Simulation summary

DFT-r2SCAN predicts that Mg3SiO4F2 norbergite has a compression modulus of 122 GPa.
DFT-r2SCAN predicts that Ta3Fe7NiPt in #156 has a d ln M/d ln V of 1.57 and an inverse volume compressibility of 183 GPa.
r2SCAN+rVV10 predicts that K6AlBi3 in #11 has a formation energy per atom of -0.49 eV per atom.
r2SCAN+U gives FrCe(SO4)2 in #147 a formation energy per atom of -2.33 eV per atom.
r2SCAN shifted to the HSE06 gap gives NaCuPuS3 in #63 a zero-frequency electronic refractive index of 2.79, a high-frequency relative permittivity of 7.80, an optical constant n at 589 nm of 3.11, a static electronic birefringence of 0.675, a 589 nm birefringence of 0.894 and a threshold energy for direct absorption of 1 per micrometer of 1.55 eV.
DFT-r2SCAN predicts that La2Ni3RhSb4 in #115 has a mean imaginary dielectric constant ε₂ due to interband transitions at wavelengths of 800 to 2500 nm of 31.
DFT-r2SCAN predicts that Mg2CuAg in P4/mmm has a mean Bader effective charge QB of Mg of 1.55 e, a mean Bader effective charge QB of Cu of -1.42 e and a mean Bader effective charge QB of Ag of -1.69 e.
GW (G0W0@r2SCAN) gives AgIn5Se4S4 in #111 a calculated minimum direct energy gap of 1.59 eV, a quasi-particle pole strength at the valence band top of 0.76, a Z_CBM of 0.79, a calculated electronic band gap Eg with SOC included of 1.43 eV and a calculated lowest direct bandgap including spin-orbit interaction of 1.56 eV.
DFT-r2SCAN predicts that YPd2Sn2 in I4/mmm has an unscreened Drude plasma energy of 5.39 eV, a minimum principal-axis bare plasma energy ħω_p,min of 4.83 eV, a lowest plasmon energy ħω_pl of 12.60 eV, a plasmonic figure of merit −ε′/ε″ at 633 nm of 0.30, a solar-weighted absorptance of an optically thick sample of 42 % and a visible light transmittance of a 10 nm film of 44 %.
DFT-r2SCAN gives TaVNi in #38 a width of the hyperbolic frequency range of 0.00 eV and a mean imaginary dielectric constant ε₂ due to interband transitions at wavelengths of 800 to 2500 nm of 63.
DFT-r2SCAN gives Mn2FePd5 in #139 a ħω_p of 3.57 eV, a root-mean-square Fermi velocity of 3.61 ×10⁵ m/s, a ρλ of 16.2 ×10⁻¹⁶ Ω m², a smallest intraband plasma frequency of 3.34 eV, a largest principal plasma frequency of 3.98 eV and an electrical resistivity times electron mean free path (ρ·λ) for transport along the best axis of 12.7 ×10⁻¹⁶ Ω m².
DFT-r2SCAN predicts that Pr3Ni in #62 has a number of 5d electrons per praseodymium atom in filled states of 2.3, a praseodymium 5d band centre (filled states only, Fermi level at zero) of -1.29 eV, a number of 3d electrons per nickel atom in filled states of 8.8 and a nickel 3d band centre (filled states only, Fermi level at zero) of -1.99 eV.
r2SCAN+U shifted to the HSE06 gap gives ZnMnFe4O8 in #216 a zero-frequency electronic refractive index of 2.24, a high-frequency relative permittivity of 5.04, an optical constant n at 589 nm of 2.44, a threshold energy for direct absorption of 1 per micrometer of 2.38 eV, a calculated energy difference ΔE (absorption onset minus band gap) of 0.43 eV and a threshold energy for direct absorption of 10 per micrometer of 2.88 eV.
r2SCAN+rVV10 gives Sc13Os3Br16 in #58 a calculated band-gap energy of 0.00 eV.
r2SCAN+rVV10 predicts that C16H20O in #4 has a formation energy per atom of -0.09 eV per atom.
DFT-r2SCAN predicts that Hf2Fe2Al in Cmmm has a Bader volume averaged over Hf sites of 15.5 Å3, a Bader volume averaged over Fe sites of 16.8 Å3 and a Bader volume averaged over Al sites of 18.0 Å3.